- tetragonal ordered AlSb0.5As0.5 in P-4m2, Bi_{Sb}, alloy with ordered site occupancies: DD-RSH-CAM (remark: this charge state isn't settled) closest bismuth–aluminum distance, charge state +1 2.69 Å, Δr(Bi) from the lattice site, q = +1 0.06 Å
- cubic ordered In0.25Al0.75As in P-43m, Bi_{As}, alloy with ordered site occupancies: HSE closest bismuth–aluminum distance, charge state 0 2.65 Å, Δr(Bi) from the lattice site, q = 0 0.02 Å